DFT results

compound  space group  system  theory  log₁₀ Na-ion conductivity (or upper bound) at 600 K with 2% Na vacancies from MD with a universal interatomic potential [S/cm]  activation energy for Na diffusion with 2% Na vacancies from MD with a universal potential [eV]
Na2ZnO2  Pbcn  element: Na, temperature: 600, vacancies: 2  PET-MAD, by classical dynamics  -0.16  0.05